DFT results

BaAlGe (space group P63/mmc), neutral Ge-on-Al antisite, 48-atom cell, from the pure elements; r2SCAN meta-GGA; formation energy 0.0 eV
orthorhombic Hf4IrZn3 (space group Pmmm), neutral interstitial N (N_{i}), 32-atom supercell, elemental reference states; r2SCAN+SOC (remark: doubtful: it includes the strain energy of another functional's geometry); formation energy -1.9 eV